First-principles data

Within DFT-r2SCAN, an In vacancy near the interface of pseudomorphic In0.5Ga0.5As on InP(001) (8.1 Å into the In0.5Ga0.5As from interface 1, at a site bonded to 4 As) (remark: one site in one model; the defect moves or rebonds away from this site; the same calculation in HSE06 missed its lab check) is found to have an effective correlation energy U (charge -1) of 0.24 eV. V_As near the Al2O3/GaAs(001) interface (Ga-terminated GaAs) (4.7 Å into the GaAs from interface 1, the upper cation-terminated (001) face of GaAs against Al2O3, site bonded to 4 Ga) was studied in DFT-r2SCAN (remark: one site in one model; the defect moves or rebonds away from this site; the same calculation in HSE06 missed its lab check), where its effective correlation energy U (charge -1) equals 0.29 eV, its effective correlation energy U (charge -2) equals -0.14 eV and its effective correlation energy U (charge -3) equals 1.10 eV. Within HISS, interstitially incorporated H close to where the Al2O3 film meets the 4H-SiC(0001) substrate (2.5 Å into the 4H-SiC from interface 2, the C face, (000-1), of 4H-SiC against Al2O3, bonded to 1 C + 1 Si at charge +1, bonded to 1 C at charge -1) (remark: one site in one model; the same calculation in HSE06 missed its lab check) is found to have an effective correlation energy U (charge 0) of -0.18 eV. indium vacancy near the Al2O3/In0.5Ga0.5As(110) interface (7.0 Å toward the In0.5Ga0.5As interior from interface 2, at the lower (110) face of In0.5Ga0.5As against Al2O3, 4 As neighbour shell) was studied in HISS (remark: one site in one model; the same calculation in HSE06 missed its lab check), where its effective correlation energy U (charge -1) equals 0.20 eV and its effective correlation energy U (charge -2) equals 0.09 eV. interstitial O near the interfaces of the HfO2/SiO2/Si(001) structure (0.6 Å from interface 1 into the Si, upper Si(001)–SiO2 interface, q = 0: bonded to 2 Si, q = -2: bonded to 2 Si) was studied in TASK (remark: one site in one model; its rebonding leaves an atom further out short of a bond; the defect moves or rebonds away from this site; not converged with the cell's size; its depth differs with its charge; the same calculation in HSE06 missed its lab check), where its effective correlation energy U (charge -1) equals -2.05 eV. Within TASK, N_Si near the SiO2/Si(001) interface (1.5 Å into the Si from interface 2, at a site bonded to 2 O + 2 Si) (remark: one site in one model; a nearby site is lower; a lower state of another sort isn't counted; includes a wider rearrangement of the stack; its rebonding leaves an atom further out short of a bond; the same calculation in HSE06 missed its lab check) is found to have an effective correlation energy U (charge 0) of 0.53 eV, an effective correlation energy U (charge -1) of 3.46 eV and an effective correlation energy U (charge -2) of -2.27 eV. interstitial O near the interface of amorphous La2O3 on amorphous SiO2 (5.3 Å into the amorphous La2O3 from interface 1, bonded to 3 La + 1 O at charge +2, bonded to 4 La at charge -2) was studied in DFT-r2SCAN (remark: one site in one model; includes a wider rearrangement of the stack; the same calculation in HSE06 missed its lab check), where its effective correlation energy U (charge 0) equals 1.05 eV. Within DFT-HSE06, near-interfacial Ag_i defect in an a-HfO2/a-InGaZn4O7 stack (3.7 Å into amorphous InGaZn4O7 from interface 2, bonded to 4 O at charge +5 and to 3 O + 3 Zn at charge +1) (remark: one site in one model; includes a wider rearrangement of the stack; involves a charge at which the stack's own anions bond to each other; the defect moves or rebonds away from this site; not converged with the cell's size; its depth differs with its charge) is found to have an effective correlation energy U (charge +4) of -0.08 eV. zinc substituting for aluminum near the interface of amorphous Al2O3 on amorphous InGaZnO4 (site in the amorphous Al2O3 film, 0.9 Å off interface 1, CN = 4 (O)) was studied in HISS (remark: one site in one model; includes a wider rearrangement of the stack; involves a charge at which the stack's own anions bond to each other; not converged with the cell's size; the same calculation in HSE06 missed its lab check), where its effective correlation energy U (charge 0) equals -0.77 eV. near-interfacial O_i defect in an a-HfO2/a-In2O3 stack (2.5 Å deep in the a-HfO2 layer measured from interface 1, with bonds to 2 Hf and 1 O when charged +2, and to 3 Hf when charged -2) was studied in DFT-r2SCAN (remark: one site in one model; the defect moves or rebonds away from this site; the same calculation in HSE06 missed its lab check), where its effective correlation energy U (charge 0) equals 0.69 eV. Within DFT-r2SCAN, an O interstitial near the Al2SiO5/GaN(0001) interface (1.3 Å into the GaN from interface 2, the N face, (000-1), of GaN against Al2SiO5, bonded to 4 Ga at charge +2, bonded to 3 Ga at charge -2) (remark: one site in one model; includes a wider rearrangement of the stack; the defect moves or rebonds away from this site; its depth differs with its charge; the same calculation in HSE06 missed its lab check) is found to have an effective correlation energy U (charge +1) of -0.48 eV. near-interfacial O_i defect in an a-Al2O3/a-InGaZn4O7 stack (0.7 Å into the amorphous Al2O3 from interface 1, bonded to 1 Al + 3 Zn at charge +1, bonded to 1 Al + 1 Ga + 1 Zn at charge -2) was studied in DFT-HSE06 (remark: one site in one model; the defect moves or rebonds away from this site; not converged with the cell's size; its depth differs with its charge; this method missed its lab check), where its effective correlation energy U (charge 0) equals 0.48 eV. an O vacancy in the interfacial region of orthorhombic HfO2(100) on amorphous SiO2 (site in the amorphous SiO2 film, 5.7 Å off interface 1, CN = 2 (Si)) was studied in TASK (remark: one site in one model; includes a wider rearrangement of the stack; the same calculation in HSE06 missed its lab check), where its effective correlation energy U (charge +1) equals -0.59 eV. Within DFT-HSE06, a germanium vacancy close to the interface between SiO2 and Si0.5Ge0.5(001) strained to the Si lattice constant (9.0 Å from interface 2 on the Si0.5Ge0.5 side, at a site with 2 Ge and 2 Si nearest neighbours) (remark: one site in one model; a nearby site is lower; a lower state of another sort isn't counted; the defect moves or rebonds away from this site; not converged with the cell's size; this method missed its lab check) is found to have an effective correlation energy U (charge -2) of 0.65 eV and an effective correlation energy U (charge -3) of 0.22 eV. Within DFT-r2SCAN, an In vacancy near the interface of Al2O3 on In-terminated InP(001) (1.2 Å into the InP from interface 1, the upper cation-terminated (001) face of InP against Al2O3, at a site bonded to 2 O + 2 P) (remark: one site in one model; the defect moves or rebonds away from this site; the same calculation in HSE06 missed its lab check) is found to have an effective correlation energy U (charge -1) of 0.65 eV. Within DFT-r2SCAN, interstitial H near the SiO2/Al0.25Ga0.75N interfaces on both polar faces (a-SiO2, 1.5 Å from interface 1 on metal-polar Al0.25Ga0.75N(0001), 1 N neighbours for q = +1, 1 Al neighbours for q = -1) (remark: one site in one model; the H stays a proton, with its electrons on the stack's own atoms; its depth differs with its charge; the same calculation in HSE06 missed its lab check) is found to have an effective correlation energy U (charge 0) of -1.86 eV.